Calculated properties

clean Ru(0001) surface, O atom (in CO; bonded to C) of reacted W(CO)6 (split into C5O5W (on Ru) and CO (on Ru)), adsorbed at an areal density of 0.99/nm² | r²SCAN on r²SCAN+rVV10 geometries (remark: other products may be lower) | O Bader charge (ground state): -1.09 e | net Bader charge of the core-ionized oxygen atom, core-hole charge included: -0.73 e | increase in the adsorbate's Bader electron population with the core hole (an overestimate of the charge transfer): 0.95
cubic Y2O3 (Ia-3, no. 206), complex of an O interstitial and an O interstitial (O_i–O_i), charge -2, atom: O with 1 O at 1.49 Å and 3 Y at 2.21 to 2.40 Å, part of the defect | r2SCAN | net Bader charge on O in the ground state: -0.78 e | change in O Bader charge relative to the perfect crystal: 0.69 e